Computed values

Formula	Case	Theory	Remark	Result
adsorbed tantalum cluster of 3 atoms on single-layer MoS2	most stable configuration found, no reaction with the surface	r2SCAN+rVV10	this method missed its lab check; a much lower form may have been missed; rests on an intact structure that is metastable against reacting with the surface	binding energy of one atom to the rest of the adsorbed cluster, relative to an isolated adatom (positive if bound) 4.61 eV
Al_5 cluster on α-Al2O3(0001) hydroxylated with 15.3 bridging OH per nm²	most stable configuration found, no reaction with the surface	rev-vdW-DF2	the same calculation in r2SCAN+rVV10 missed its lab check; may include a change of the surface itself; rests on an intact structure that is metastable against reacting with the surface	binding energy of one atom to the rest of the adsorbed cluster, relative to an isolated adatom (positive if bound) 1.87 eV
a 6-atom Rh cluster on bare cubic TaN(100), distorted	lowest form found, unreacted with the surface	r2SCAN+rVV10	this method missed its lab check; a larger cell may hold a lower, longer shape; rests on an intact structure that is metastable against reacting with the surface; the program warned about an electronic state; the slab's magnetism may be an artefact; a soft, vacancy-free slab, unlike the real crystal	binding energy of one atom to the rest of the adsorbed cluster, relative to an isolated adatom (positive if bound) 1.06 eV
a 3-atom Ti cluster on α-cristobalite SiO2(101) with 4.9 single silanols per nm²	lowest form found, unreacted with the surface	r2SCAN+rVV10	this method missed its lab check; may include a change of the surface itself; an atom lies within the surface; rests on an intact structure that is metastable against reacting with the surface; the flat form isn't level	binding energy of one atom to the rest of the adsorbed cluster, relative to an isolated adatom (positive if bound) 1.35 eV
Rh6 cluster adsorbed on clean TiC(100)	most stable configuration found, no reaction with the surface	r2SCAN+rVV10	this method missed its lab check; a larger cell may hold a lower, longer shape; rests on an intact structure that is metastable against reacting with the surface; the program warned about an electronic state	binding energy of one atom to the rest of the adsorbed cluster, relative to an isolated adatom (positive if bound) 1.31 eV; fragmentation energy, N → 4 + 2 atoms, both fragments adsorbed 1.39 eV; fragmentation energy, N → 3 + 3 atoms, both fragments adsorbed 1.60 eV
In6 cluster on H-terminated Si(111) (one H per top Si atom)	most stable configuration found, no reaction with the surface	PBEsol	the same calculation in r2SCAN+rVV10 missed its lab check; a larger cell may hold a lower, longer shape; rests on an intact structure that is metastable against reacting with the surface; a cluster reacted with the surface in this method; the flat form may be barely stable, or a saddle	binding energy of one atom to the rest of the adsorbed cluster, relative to an isolated adatom (positive if bound) 1.57 eV; fragmentation energy, N → 4 + 2 atoms, both fragments adsorbed 2.25 eV; fragmentation energy, N → 3 + 3 atoms, both fragments adsorbed 2.50 eV
a 6-atom Al cluster on bare TiN(100)	lowest form found, unreacted with the surface	r2SCAN+rVV10	this method missed its lab check; a larger cell may hold a lower, longer shape	binding energy of one atom to the rest of the adsorbed cluster, relative to an isolated adatom (positive if bound) 0.87 eV
Ir6/Ag(111)	most stable configuration found, no reaction with the surface	PBEsol	the same calculation in r2SCAN+rVV10 missed its lab check; rests on an intact structure that is metastable against reacting with the surface; the program warned about an electronic state	binding energy of one atom to the rest of the adsorbed cluster, relative to an isolated adatom (positive if bound) 3.33 eV